| compound | symmetry | method | V/N [Å^3/atom] |
|---|---|---|---|
| CaCdSn2Se4 | No. 10 | r2SCAN+rVV10 | 25.8 |
| BiNb3O9 | No. 11 | r2SCAN | 12.9 |